Computed values

Ca₂Ni₁₆In (R3m) was studied in DFT (r2SCAN), where its electronic density of states at the Fermi level N(EF) equals 1.07 per eV per atom.
Within DFT (r2SCAN), TiNb₂Mo₆ (P-1) is found to have an electronic density of states at the Fermi level N(EF) of 0.60 per eV per atom.
Within DFT (r2SCAN), Nb4CrRu3 (P4/mmm) is found to have an electronic density of states at the Fermi level N(EF) of 0.81 per eV per atom.
W3Te4 (R-3) was studied in r²SCAN+rVV10, where its electronic density of states at the Fermi level N(EF) equals 0.33 per eV per atom.
HfTa₅Mn₆ (Cmmm) was studied in DFT (r2SCAN), where its electronic density of states at the Fermi level N(EF) equals 0.37 per eV per atom.
Within DFT (r2SCAN), NiPt₇Cu₄ (P-3m1) is found to have an electronic density of states at the Fermi level N(EF) of 0.60 per eV per atom.
ZrTi2PtN (P4/mmm) was studied in DFT (r2SCAN), where its electronic density of states at the Fermi level N(EF) equals 0.61 per eV per atom.
ZrPtAu (I4mm) was studied in DFT (r2SCAN), where its electronic density of states at the Fermi level N(EF) equals 0.35 per eV per atom.
ScAu₃Al₇ (R-3c) was studied in DFT (r2SCAN), where its electronic density of states at the Fermi level N(EF) equals 0.19 per eV per atom.
Within r²SCAN+rVV10, Y3IrI3 (P21/m) is found to have an electronic density of states at the Fermi level N(EF) of 0.40 per eV per atom.
Within DFT (r2SCAN), Sc₂MgAg (P4/mmm) is found to have an electronic density of states at the Fermi level N(EF) of 0.83 per eV per atom.
NbFeAl (Amm2) was studied in DFT (r2SCAN), where its electronic density of states at the Fermi level N(EF) equals 0.57 per eV per atom.
WNi4Pt3 (C2/m) was studied in DFT (r2SCAN), where its electronic density of states at the Fermi level N(EF) equals 0.74 per eV per atom.
Ca4IrIn (C2/c) was studied in DFT (r2SCAN), where its electronic density of states at the Fermi level N(EF) equals 0.39 per eV per atom.
Within r²SCAN+rVV10, Sr₂Ni₂Zn (R-3m) is found to have an electronic density of states at the Fermi level N(EF) of 0.73 per eV per atom.
Within DFT (r2SCAN), TaPdAl₂ (P4/mmm) is found to have an electronic density of states at the Fermi level N(EF) of 0.37 per eV per atom.